Computed values

crystal  symmetry  case  method  remark  substitutional energy [eV]
monoclinic SnGeSi$_{4}$  Pm, No. 6  B$_\text{Si}$ (site 4 of 8), site fraction 1/16  r2SCAN+rVV10  doubtful  0.78
La4PoTe3  Pm-3m  Sn substituting for Po, 1 in 4  HSE  doubtful  0.60